Calculated properties

Compound; Space group; Method; Atomic volume [Å³/atom]
Ba₂CaSe₂F₂; P4̄m2; MS0; 27.2